Crystal  Space group  System  Functional  Remark  Shortest W–P distance around W (×4) [Å]  Harmonic tungsten–phosphorus stretch constant for the 4 closest phosphorus atoms [eV/Å²]
zinc blende AlP  #216  W_Al defect, defect charge +1, spin magnetic moment 2 μ_B  HSE06  -  2.37  10.8
GaP  -  W_Ga defect, defect charge +1, spin magnetic moment 2 μ_B  PBEsol  from a small supercell, whose images affect the defect strongly  2.34  11.5
zinc blende BP  -  W_B defect, defect charge +1, spin magnetic moment 2 μ_B  PBEsol  from a small supercell, whose images affect the defect strongly  2.26  18.9